DFT results

Nb2MoCu (P4/mmm, tetragonal) | OFR2 | theoretical band gap: 0.00 eV
YNi2Ga (P63/mmc, hexagonal), (0001) plane strained biaxially by -1.5% | BEEF-vdW | average DOS within approximately ±0.2 eV of the Fermi level: 0.597 states/eV per atom | energy relative to the unstrained structure: 5.768 meV/atom | mean biaxial stress (tension positive): -3.494 GPa